Computed values

At the DFT (LDA) level, ordered CsAu₂As₀.₅P₀.₅ (Amm2) (remark: doubtful: it includes the strain energy of another functional's geometry) shows an E_form of -0.28 eV/atom. At the rev-vdW-DF2 level, LaBiO₂IBr (Imm2) shows an E_form of -2.22 eV/atom.